Crystal; Symmetry; Method; Spin-wave bandwidth (linear response) [meV]; Paramagnetic Curie temperature θ_p from linear-response theory [K]; Spin-wave velocity (linear response) [km s⁻¹]
CuCdO2; Pmma; r²SCAN linear response; 360; -281; 209.5